wurtzite AlN alloyed with In at 16.7% of the cation sites, (0001) layer biaxially strained by -1%, one Al40In8N48 quasirandom cell, no configurational averaging; r2SCAN+rVV10 (remark: the same calculation in HSE06 missed its lab check); calculated Eg (counting any defect levels) 3.46 eV
rock salt Al0.67Sc0.33N with Hf on 18.8% of the cation sites and compensating vacancies on 6.25% of the cation sites, stress-free, one quasi-random Al20Sc16Hf9N48 cell; HSE06 on r2SCAN+rVV10 geometries (remark: this method missed its lab check); calculated Eg (counting any defect levels) 1.44 eV
non-polar orthorhombic (Pbcn) Hf0.5Zr0.5O2 with Ce on 6.25% of the cation sites, stress-free, one quasi-random Hf15Zr15Ce2O64 cell; PBEsol (remark: not checked against measurements); calculated Eg (counting any defect levels) 2.24 eV
perovskite-phase BaSnO3, film orientation: (111), biaxial strain: +2%, SG: R-3m; HSE06 on r2SCAN+rVV10 geometries (remark: not checked against measurements; functionals give different space groups); calculated Eg 2.19 eV
polar orthorhombic HfO2 (space group Pca2_1) with 3.12% of the cations replaced by Al and 3.12% by V, cell and ions relaxed to zero stress, single Hf30AlVO64 SQS cell; PBEsol (remark: not checked against measurements); calculated Eg (counting any defect levels) 1.63 eV
HfO2 in the tetragonal P42/nmc structure with Al replacing 12.5% of the cations, charge-balanced by vacancies on 3.12% of the O sites, coherent with the (111) plane of the polar phase at -2% biaxial strain, in its own most stable orientation, one SQS supercell (Hf28Al4O62); r2SCAN (remark: not checked against measurements; the tetragonal cell is distorted, and is tetragonal only on average); calculated Eg (counting any defect levels) 4.72 eV
HfO2:Al,Ta (6.25 and 6.25 cat%, respectively) in the monoclinic P21/c phase, coherent with the (001) plane of the polar phase at -2% biaxial strain, in its own most stable orientation, one SQS supercell (Hf28Al2Ta2O64); HSE06 on r2SCAN+rVV10 geometries (remark: not checked against measurements); calculated Eg (counting any defect levels) 5.27 eV
polar orthorhombic ZrO2 (space group Pca2_1) with 3.12% of the cations replaced by Zn and 3.12% by Mo, cell and ions relaxed to zero stress, single Zr30ZnMoO64 SQS cell; PBEsol (remark: not checked against measurements); calculated Eg (counting any defect levels) 1.85 eV
monoclinic (P21/c) HfO2 with Gd on 6.25% of the cation sites and Nb on 6.25% of the cation sites, stress-free, one quasi-random Hf28Gd2Nb2O64 cell; HSE06 on r2SCAN+rVV10 geometries (remark: not checked against measurements; 4f levels left out); calculated Eg (counting any defect levels) 4.56 eV
wurtzite ZnO doped with 25% Mg on the cation sites, with the dopants aligned in continuous columns along the c axis, Zn36Mg12O48 cell at zero stress, uniform ferroelectric switching through the h-BN-like structure; HSE06 on r2SCAN+rVV10 geometries; calculated Eg (at the transition state) 3.15 eV
wurtzite AlN alloyed with Zn and Si at 16.7% and 16.7% of the cation sites, respectively, (0001) layer biaxially strained by -2%, one Al32Zn8Si8N48 quasirandom cell, no configurational averaging; HSE06 on r2SCAN+rVV10 geometries (remark: this method missed its lab check); calculated Eg (counting any defect levels) 4.02 eV
rutile TiO2 with 2 Y for Ti and 1 O vacancy in 8 formula units, lowest arrangement found, (110) film clamped to the lattice of MoO2, space group P1; HSE06 on r2SCAN+rVV10 geometries (remark: not checked against measurements; the rutile cell is partly reconstructed; functionals give different space groups; for one orientation of the dopants); calculated Eg 4.22 eV
Mo-doped monoclinic HfO2 (P21/c) with 12.5% of cation sites doped and charge-compensating cation vacancies on 6.25% of cation sites, cell and ions relaxed to zero stress, single Hf26Mo4O64 SQS cell; HSE06 on r2SCAN+rVV10 geometries (remark: not checked against measurements); calculated Eg (counting any defect levels) 2.90 eV
brookite TiO2 with 2 Sc for Ti and 1 O vacancy in 8 formula units, lowest arrangement found, stress-free, space group P-1; HSE06 on r2SCAN+rVV10 geometries (remark: not checked against measurements; the brookite cell's phonons weren't tested); calculated Eg 4.72 eV
wurtzite AlN alloyed with Ca and Ti at 8.33% and 8.33% of the cation sites, respectively, (0001) layer biaxially strained by -1%, one Al40Ca4Ti4N48 quasirandom cell, no configurational averaging; HSE06 on r2SCAN+rVV10 geometries (remark: this method missed its lab check); calculated Eg (counting any defect levels) 2.95 eV
180° polarization domain wall on the (100) plane of orthorhombic Hf0.75Ce0.25O2 (space group No. 29, Pca2_1), with the tetragonal pattern kept and the polar layers shifted by half a cell, cations ordered with one Ce in each 12-atom cell; r2SCAN+rVV10 (remark: not checked against measurements); calculated Eg (of a single domain, on the supercell's k-mesh) 2.27 eV; calculated Eg (with the walls, on the supercell's k-mesh) 2.26 eV; ΔEv (relative to single domain) -0.02 eV; Ec − Ec(single domain) -0.03 eV